Calculated properties

diamond cubic silicon [Fd-3m, cubic], point defect Au_Si, charge +1, spin 1, about Cs symmetry, nucleus: Au with 4 Si at 2.44 to 2.47 Å, part of the defect and with the most spin
functional: PBEsol on HSE06 geometries
remark: transition-metal guests' couplings missed their lab check; the ground state is unsure; the orbital term is left out, and may be large
isotropic HFCC of gold-197: -14.9 MHz
b(¹⁹⁷Au) (A∥ = A_iso + 2b): -6.75 MHz